Compound	Symmetry	Case	Theory	Result
Ba₂Sr₄Te₅S	P1̄, triclinic	-	GGA-PBEsol	calculated band gap E_g 1.53 eV
InAu₃Sn₃	R3̄, rhombohedral	(101̄1) surface, thickness t = 13.1 Å	DFT-LDA	electronic DOS in a window of about ±0.2 eV centered on the Fermi energy 0.439 states/eV per atom